First-principles data

When one N atom replacing one O atom in amorphous Ga-Zn oxide (Ga:Zn atomic ratio 1:5) (site: O, original coordination: 4 Zn (1.93, 1.95, 1.95, 2.02 Å)) is calculated with r2SCAN (remark: a learned potential made the glass; not checked against measurements, and a related check on crystals missed; a single hole may be bound too weakly; one site in one model), the transition level below conduction band (0/-1) is 0.65 eV and the transition level above valence band (0/-1) is 0.64 eV.

We ran HSE06 on a substitutional nitrogen impurity (N_O) in amorphous InGaZnO4 prepared by melt quenching at 270 K/ps (O site with Zn–O = 1.93 Å and In–O = 2.06, 2.13 Å before defect formation) (remark: a learned potential made the glass; not checked against measurements, and a related check on crystals missed; the RPA puts such levels lower in energy; one site in one model; includes a lasting rearrangement of the glass) and found that its transition level below conduction band (+1/-1) is 0.42 eV.

We ran r2SCAN on the point defect Li_Au in fcc gold (remark: the same calculation in PBEsol missed its lab check) and found that its isotropic principal value of the elastic dipole (positive if it expands the crystal) is -3.7 eV.

When the loss of OH from MgCl(OH) to give MgCl in the gas phase is calculated with ωB97M-V//ωB97X-D3(BJ) (remark: not checked against measurements), the bond dissociation energy at 0 K is 4.66 eV.

When Al_Ru at the (0001) I1 stacking fault in hexagonal elemental ruthenium (P63/mmc, No. 194) is calculated with r2SCAN (remark: this method missed its lab check; the reference site may not be converged), the change in the fault energy per 1% of sites (estimated for a dilute random solution) is -13.4 mJ/m².

When Y on Re's site at the I2 stacking fault on (0001) in Re (P63/mmc) is calculated with r2SCAN (remark: not checked against measurements), the segregation energy (on the site nearest the fault plane, negative if bound) is -0.945 eV.

We ran DD-RSH-CAM on interstitial Ti in ZnTe (F-43m) and found that its distance from the Ti atom to its nearest neighbour, Zn (charge +2) is 2.85 Å and its distance from the Ti atom to its nearest neighbour, Zn (charge +1) is 2.79 Å.

We ran HSE06 on r2SCAN geometries on Si (Fd-3m) doped with 1.56 at.% substitutional Tl (7.7×10²⁰ cm⁻³) (periodic neutral impurities, r2SCAN lattice of the undoped host, spin-orbit coupling neglected) (remark: this method missed its lab check) and found that its optical effective mass (undoped host with as many holes in rigid bands) is 0.370 m_e and its unscreened plasma energy (undoped host with as many holes in rigid bands) is 1.70 eV.

We ran transition-state theory on r2SCAN+rVV10 on bis(cyclopentadienyl)cobalt adsorbed on a full inhibitor layer of acetylacetone (enol) (bound by Hacac → C5H7O2* + ½ H2; 2.7 per nm²) on bare Co(0001) (1.47 nm² cell, gas at 10 Pa) (remark: not checked against measurements; with estimated vibrations) and found that its log10 of the equilibrium fractional coverage by the intact molecule, ignoring reactions (250 °C) is -7.3.

We ran PBEsol on wurtzite AlN with Sc on 33.3% of the cation sites ((0001) film at +1% biaxial strain, one quasi-random Al32Sc16N48 cell) (remark: not checked against measurements) and found that its lattice constant a is 3.301 Å and its lattice constant c is 4.900 Å.

We ran HSE06 ΔSCF on r2SCAN+rVV10 geometries on a Si atom (bonded to N and 3 C) of intact adsorbed SiMe3(NMe2) on hydroxylated monoclinic HfO2(-111) surface (2.3 terminal OH/nm², 2.3 bridging OH/nm²) (surface coverage 0.76 nm⁻²) (remark: its lab check passed, but had no case like this) and found that its core-level Si 2p3/2 binding energy (from the vacuum level of the adsorbate-free surface, calibrated to one measured line) is 105.95 eV.

When w-ZnO (σij = 0 for all components) is calculated with r2SCAN, the static permittivity perpendicular to c (at fixed strain) is 8.81 and the static permittivity along c (at fixed strain) is 9.65.

When H2 adsorbed on the Si-terminated CoSi2(111) surface pre-covered by 8.1 Cl nm⁻² (supercell area of 1.12 nm²) is calculated with r2SCAN+rVV10//rev-vdW-DF2 (remark: the same calculation in rev-vdW-DF2 missed its lab check on clean surfaces; the surface itself rearranges), the adsorption energy (negative if bound) is -0.04 eV and the change in adsorption energy from the clean surface (positive if weaker) is 0.01 eV.

When the surface reaction Al(CH3CH(CH2)CH3)F2(ads) → Al(CH3CH(CH2)CH3)F(ads) + F(ads) on aluminum-terminated Al3Ti(110) is calculated with RPBE//rev-vdW-DF2, the activation barrier from the adsorbed reactant is 0.53 eV and the energy of the transition state relative to the gas-phase reactant is -0.53 eV.

We ran r2SCAN on a Ga atom (bonded to 5 O at 1.88 to 2.04 Å) in amorphous InGaZnO_x (In/Ga/Zn molar ratio 1/2/1) (pristine, quenched model 2) (remark: such values missed their lab check; a learned potential made the glass) and found that its quadrupole coupling C_Q of ⁷¹Ga is 7.6 MHz and its field-gradient asymmetry η is 0.36.

We ran r2SCAN+rVV10 on the etch step CHF3(g) → CHF2 (on 1 Ir) + F (on 1 Ir) (CHF3 breaking its C-F bond) on bare Ir(111) (1.02 nm² cell) and found that its zero-point correction to the adsorption energy before reaction is 0.01 eV and its zero-point correction to the reaction energy (from the separated reactants to the product) is -0.04 eV.